Simulation summary

| Formula | Symmetry | Method | Result |
|---|---|---|---|
| FeBaSb2 | I4/mmm | r2SCAN | largest atomic moment 3.08 μB; magnetisation 0.00 T; size of the spin polarisation at Fermi level 0.00 %; lead of parallel spins over the best other order -296.6 meV per magnetic atom |
| W2AlO6 | P42/mnm | r2SCAN | largest atomic moment 0.16 μB; magnetisation 0.00 T; lead of parallel spins over the best other order -17.5 meV per magnetic atom |